Simulation summary

We ran HSE06@PBE on the (110) tetragonal ordered Sn0.25Si0.25Ge0.5 surface in I-42d (4.1 Å film, hydrogen-capped) and found that its ionization potential (IP) is 5.3 eV.